crystal	system	method	remark	net Bader charge per unit area of the Cl [e/nm²]
Ti-terminated C49 TiSi2(010) / 8 Cl atoms per nm² / Si2-terminated C49 TiSi2(010) junction	listed from the bottom up, close-packed rows parallel	r2SCAN	an idealized interface	-5.2